Formula  Case  Method  Remark  Maximum ALD window temperature in a 50–400 °C scan [°C]
thermal ALD of Ni on Ni(111) using sequential pulses of Ni(acac)2, O2 and CH3OH  doses: 10 Pa for 2 s then 100 Pa for 10 s then 100 Pa for 10 s, with 5 s purges, acac: acetylacetonate  a mean-field microkinetic model on optB88-vdW//rev-vdW-DF2 (worse than guessing on published processes)  this model missed its lab check; the model has no sink for the precursor's carbon, so any that stays limits growth; no sign that the precursor is stable; saturation is unsure, as dense layers rebuild the surface  400
thermal atomic layer deposition of iridium on Ir(211) from iridium acetylacetonate (Ir(acac)3) and O2  doses: 10 Pa for 2 s then 100 Pa for 10 s, with 5 s purges, acac: acetylacetonate  a mean-field microkinetic model on r2SCAN+rVV10//rev-vdW-DF2 (worse than guessing on published processes)  this model missed its lab check; every site acts as a step edge in the model; the model has no sink for the precursor's carbon, so any that stays limits growth; no sign that the precursor is stable; crowding rests on a rough rule  400
thermal ALD Ru (substrate: Ru(10-11), precursor: Ru(EtCp)2, first reactant: O3, second reactant: H2)  doses: 10 Pa for 2 s then 100 Pa for 10 s then 100 Pa for 10 s, with 5 s purges  a mean-field microkinetic model on optB88-vdW//rev-vdW-DF2 (worse than guessing on published processes)  this model missed its lab check; the model has no sink for the precursor's carbon, so any that stays limits growth; no sign that the precursor is stable; saturation is unsure, as dense layers rebuild the surface  400